Simulation summary

r2SCAN gives N1 O1 Y3 [C2/m] a bulk modulus of 109 GPa.
r2SCAN predicts that Ga1 Ge2 La2 [C2/m] has a bulk modulus of 66 GPa.